Simulation summary

With transition-state theory on r²SCAN+rVV10, we obtain for the etch step (*Si)3Si• + CHF3(g) → (*Si)3SiF + CHF2(g) (the dangling bond taking F from CHF3) on H-terminated Si(111) (one H per surface Si atom) (1.15 nm² slab model) (remark: this method missed its lab check on barriers; semilocal DFT tends to lower or remove radicals' barriers) a log10 of the reaction rate per free site in s⁻¹ from the gas phase at 1 Torr and 25 °C of -14.0, a log10 of the reaction rate per free site in s⁻¹ from the gas phase at 1 Torr and 250 °C of -6.6, a log10 of the reaction rate per free site in s⁻¹ from the gas phase at 1 Torr and 600 °C of -2.5, a log10 of the elementary-step rate constant in s⁻¹ from the adsorbed state at T = 25 °C of -5.7 and a log10 of the elementary-step rate constant in s⁻¹ from the adsorbed state at T = 250 °C of 2.3.
With transition-state theory on ωB97M-V//r²SCAN+rVV10 with a CCSD(T) cluster correction, we obtain for the etch step (*O)3SiCl + H2O(g) → (*O)3Si(OH) + HCl(g) (H2O replacing Cl) on α-cristobalite SiO2(101), θ(Cl) = 4.9 nm⁻² (A = 1.63 nm² per surface cell) (remark: r2SCAN+rVV10 missed its lab check on barriers; a higher saddle may lie on the way) a log10 of the reaction rate per free site (s⁻¹) from the gas at 1 Torr and 25 °C of -11.0, a log10 of the reaction rate per free site (s⁻¹) from the gas at 1 Torr and 250 °C of -5.4, a log10 of the reaction rate per free site (s⁻¹) from the gas at 1 Torr and 600 °C of -2.3, a log10 k_ads→TS (s⁻¹) at 25 °C, adsorbed state as reactant of -5.1 and a log10 k_ads→TS (s⁻¹) at 250 °C, adsorbed state as reactant of 1.9.
With transition-state theory on HSE06-D3(BJ)//r²SCAN+rVV10, we obtain for the etch step (*Ge)(*GeCl)(*Si)SiCl + HCl(g) → (*GeCl)(*Si)SiCl2 + *GeH (HCl breaking the Si-Ge back bond) on Cl-terminated Si0.5Ge0.5(100)-(2×1) surface with one Cl per dimer atom (A = 1.22 nm² per surface cell) (remark: r2SCAN+rVV10 missed its lab check on barriers; one random arrangement of the alloy) a log10 of the reaction rate per free site (s⁻¹) from the gas at 1 Torr and 25 °C of -22.3, a log10 of the reaction rate per free site (s⁻¹) from the gas at 1 Torr and 250 °C of -11.5, a log10 of the reaction rate per free site (s⁻¹) from the gas at 1 Torr and 600 °C of -5.7, a log10 k_ads→TS (s⁻¹) at 25 °C, adsorbed state as reactant of -16.0 and a log10 k_ads→TS (s⁻¹) at 250 °C, adsorbed state as reactant of -4.4.
Calculations on the etch step (*C)2SiF2 + HF(g) → (*C)SiF3 + *CH (HF breaking the Si-C back bond; once the site has reacted with 1 HF) on (0001) face of 4H-SiC with one hydrogen atom bonded to every surface silicon atom (0.98 nm² slab model) with transition-state theory on rev-vdW-DF2//r²SCAN+rVV10 (remark: r2SCAN+rVV10 missed its lab check on barriers; on the hexagonally stacked one of this polytype's two terraces) yield a log10 of the reaction rate per free site in s⁻¹ from the gas phase at 1 Torr and 25 °C of -28.1, a log10 of the reaction rate per free site in s⁻¹ from the gas phase at 1 Torr and 250 °C of -15.0, a log10 of the reaction rate per free site in s⁻¹ from the gas phase at 1 Torr and 600 °C of -8.0, a log10 of the elementary-step rate constant in s⁻¹ from the adsorbed state at T = 25 °C of -21.9 and a log10 of the elementary-step rate constant in s⁻¹ from the adsorbed state at T = 250 °C of -7.8.
With transition-state theory on RPBE//r²SCAN+rVV10, we obtain for the etch step (*Ge)3GeCl + H2O(g) → (*Ge)2GeCl(OH) + *GeH (H2O breaking the Ge-Ge back bond) on Cl-terminated Ge(111) (one Cl per surface Ge atom) (1.25 nm² slab model) (remark: r2SCAN+rVV10 missed its lab check on barriers) a log10 of the reaction rate per free site in s⁻¹ from the gas phase at 1 Torr and 25 °C of -44.5, a log10 of the reaction rate per free site in s⁻¹ from the gas phase at 1 Torr and 250 °C of -24.6 and a log10 of the reaction rate per free site in s⁻¹ from the gas phase at 1 Torr and 600 °C of -13.8.
With transition-state theory on ωB97M-V//r²SCAN+rVV10, we obtain for the reaction O-H* + SiCl4 → O-SiCl3* + HCl (first ligand exchange) on hydroxylated α-Al2O3(0001), with 15.3 bridging OH per nm² (1.37 nm² cell) (remark: r2SCAN+rVV10 missed its lab check on barriers) a log10 of the reaction rate per free site in s⁻¹ from the gas at 1 Torr and 100 °C of -3.6, a log10 of the reaction rate per free site in s⁻¹ from the gas at 1 Torr and 200 °C of -2.6, a log10 of the reaction rate per free site in s⁻¹ from the gas at 1 Torr and 300 °C of -1.9, a log10 of the reaction rate per free site in s⁻¹ from the gas at 1 Torr and 400 °C of -1.3, a log10 k_ads→TS (k in s⁻¹) at 100 °C of 1.4 and a log10 k_ads→TS (k in s⁻¹) at 200 °C of 3.6.
Calculations on the etch step CH3F(g) → CH3 (on 1 O) + F (on 1 Hf) (CH3F breaking its C-F bond) on bare monoclinic HfO2(-111) (1.31 nm² cell) with transition-state theory on r²SCAN+rVV10 (remark: not checked against measurements) yield a log10 of the reaction rate per free site (s⁻¹) from the gas at 1 Torr and 250 °C of -5.0, a log10 of the reaction rate per free site (s⁻¹) from the gas at 1 Torr and 600 °C of -2.2, a log10 k_ads→TS (s⁻¹) at 25 °C, adsorbed state as reactant of -11.8, a log10 k_ads→TS (s⁻¹) at 250 °C, adsorbed state as reactant of -1.6 and a log10 k_ads→TS (s⁻¹) at 600 °C, adsorbed state as reactant of 3.9.
With transition-state theory on RPBE//r²SCAN+rVV10, we obtain for the etch step (*N)3SiF + H2O(g) → (*N)2SiF(OH) + *NH (H2O breaking the Si-N back bond) on NH2/NH-terminated a-Si3N4 (4.3 NH2 nm⁻², 4.3 NH nm⁻²) (attack on the 1.74 Å bond of the Si with pre-reaction bonds to F (1.61 Å) and N (1.74, 1.74, 1.75 Å), in a cell of 1.16 nm²) (remark: r2SCAN+rVV10 missed its lab check on barriers; a lower path may exist; its edge-sharing tetrahedra may be unusually reactive; one patch of a glass that a learned potential made; one site of one small amorphous model; the surface is metastable, as it has a lower form) a log10 of the reaction rate per free site in s⁻¹ from the gas phase at 1 Torr and 25 °C of -33.7, a log10 of the reaction rate per free site in s⁻¹ from the gas phase at 1 Torr and 250 °C of -18.4, a log10 of the reaction rate per free site in s⁻¹ from the gas phase at 1 Torr and 600 °C of -10.1 and a log10 of the elementary-step rate constant in s⁻¹ from the adsorbed state at T = 25 °C of -25.9.
Calculations on the reaction GeH4(g) → GeH3* + H* (dissociative adsorption) at the two atoms of one dimer (bare Si and bare Si) on (2×1) structure of the clean Si0.25Ge0.75(001) surface (lateral cell area of 2.51 nm²) with transition-state theory on RPBE//r²SCAN+rVV10 (remark: r2SCAN+rVV10 missed its lab check on barriers; one random arrangement of the alloy) yield a log10 of the reaction rate per free site in s⁻¹ from the gas at 1 Torr and 300 °C of -1.2, a log10 of the reaction rate per free site in s⁻¹ from the gas at 1 Torr and 400 °C of -0.6 and a log10 of the reaction rate per free site in s⁻¹ from the gas at 1 Torr and 500 °C of -0.1.